Simulation summary

1. Sc2MnCo5B2 [P4/mbm, tetragonal]: r²SCAN volume 11 Å³/atom